Simulation summary

| formula | space group | case | method | remark | result | measured |
|---|---|---|---|---|---|---|
| ordered Hf₀.₂₅Ti₀.₇₅ | Imm2 | (100) facet, 7.5 Å film | GGA-PBE | - | workfunction 2.63 eV | - |
| beta-Si₃N₄ | - | (0001) facet, 5.9 Å film | LAK | - | ionization energy 6.41 eV | - |
| Ni3S2 | - | (10-11) film, about 12 Å thick, with Al for the outermost Ni | AM05 | - | workfunction 4.99 eV | - |
| CsCl-type CsH | Pm-3m | - | r²SCAN | - | calculated minimum direct band gap 3.164 eV | CsH (Fm-3m): band gap = 4.4 eV (at zero pressure) |
| Mo2Se3Te | P3m1 | S substituting for Se (site 2 of 3), 1 in 12 | PBE+D3(BJ) | - | a-axis lattice constant 3.322 Å; cell parameter along the c axis 12.93 Å; average distance from the dopant site to its 3 nearest neighbors 2.416 Å; relative change in volume per atom -0.771 % | - |
| ordered Hf₀.₅Ti₀.₅N | P1 | neutral Ti vacancy (site 1 of 3), 24-atom cell, from the pure elements | SevenNet-0 (machine-learned potential) | - | defect formation enthalpy ΔHf 3.13 eV | - |
| hexagonal WN | P6̄m2 | neutral W vacancy, 36-atom cell, W-rich | RPBE | doubtful: it includes the strain energy of another functional's geometry | defect formation enthalpy ΔHf -3.72 eV | - |
| SnO₂ | - | In-on-Sn substitution in a sheet, 8.33% In | GGA-PBE | - | thickness d from the bottommost to the topmost atom 2.026 Å; average distance from the dopant site to its 6 nearest neighbors 2.181 Å; per-atom area change ΔA/A0 0.696 % | - |